crystal  space group  system  functional  remark  result
Mo3ReS6Te2  No. 8  at 6 GPa  rev-vdW-DF2  -  average volume per atom 18 Å3/atom
Hg3Ga3Se4Te2  -  sheet  r2SCAN meta-GGA  -  density of states N(E) averaged over approximately E_F ± 0.2 eV 0.236 states/eV per atom
TiPd3Au2  No. 65  -  DFT (PBEsol)  without LO-TO splitting  ω_max(Γ) 228 1/cm
NOCl  Pnma  -  HSE06+D3  -  longest O bond length in the first coordination shell 1.113 angstrom